Calculated properties

formula	space group	method	result
SrCo2Al3	P6/mmm	DFT-PBEsol	Voigt–Reuss–Hill shear modulus 54.19 GPa; Young's modulus E in the Hill approximation 137.7 GPa; single-crystal elastic constant C11 160.0 GPa; single-crystal elastic constant C12 44.46 GPa; single-crystal elastic constant C13 81.71 GPa; single-crystal elastic constant C33 176.0 GPa
PtKRbH2	R3m	DFT (LDA)	Voigt–Reuss–Hill shear modulus 6.33 GPa; Young's modulus E in the Hill approximation 17.05 GPa; single-crystal elastic constant C11 27.08 GPa; single-crystal elastic constant C12 16.23 GPa; single-crystal elastic constant C13 11.77 GPa
PbNiFe2	F-43m	PET-OMat-S (machine-learned potential)	Voigt–Reuss–Hill shear modulus 34.53 GPa; Young's modulus E in the Hill approximation 94.57 GPa; single-crystal elastic constant C11 139.1 GPa; single-crystal elastic constant C12 111.3 GPa; single-crystal elastic constant C44 62.50 GPa; Poisson's ratio (Voigt–Reuss–Hill average) 0.369
Zn6In2N	Fm-3m	PET-OMat-S (machine-learned potential)	Voigt–Reuss–Hill shear modulus 6.76 GPa; Young's modulus E in the Hill approximation 19.55 GPa; single-crystal elastic constant C11 73.07 GPa; single-crystal elastic constant C12 53.00 GPa; single-crystal elastic constant C44 5.16 GPa; Poisson's ratio (Voigt–Reuss–Hill average) 0.445
Al3CoRh2	P4/mmm	PET-OMat-S (machine-learned potential)	Voigt–Reuss–Hill shear modulus 98.83 GPa; Young's modulus E in the Hill approximation 251.3 GPa; single-crystal elastic constant C11 284.9 GPa; single-crystal elastic constant C12 134.1 GPa; single-crystal elastic constant C13 127.7 GPa; single-crystal elastic constant C33 298.9 GPa
Ba3MgSe4	Pm-3m	vdW-DF3-opt1	Voigt–Reuss–Hill shear modulus 23.48 GPa; Young's modulus E in the Hill approximation 59.61 GPa; Poisson's ratio (Voigt–Reuss–Hill average) 0.269; longitudinal sound speed in the polycrystalline material 3.952 km/s; speed of sound (shear waves, polycrystal) 2.221 km/s; θ_D^el 229.9 K
Li4Rb2PSb	Pmm2	PBEsol+D4	Voigt–Reuss–Hill shear modulus 12.50 GPa; Young's modulus E in the Hill approximation 31.13 GPa; Poisson's ratio (Voigt–Reuss–Hill average) 0.245; longitudinal sound speed in the polycrystalline material 3.579 km/s; speed of sound (shear waves, polycrystal) 2.080 km/s
ScAlN2	P4/nmm	PET-OMAD-S (machine-learned potential)	Voigt–Reuss–Hill shear modulus 173.1 GPa; Young's modulus E in the Hill approximation 409.2 GPa; single-crystal elastic constant C11 441.9 GPa; single-crystal elastic constant C12 43.48 GPa; single-crystal elastic constant C13 133.3 GPa; single-crystal elastic constant C33 435.2 GPa